According to r2SCAN, substitutional W on the Al sublattice at the Σ5 (310)/[001] STGB in θ-CuAl2 (solute swapped for an Al atom 1.4 Å from the plane of the boundary, one per 0.91 nm² of boundary area) (remark: not checked against measurements) has a ΔE_seg from a substitutional site in bulk CuAl2 (negative = attractive) of -0.30 eV.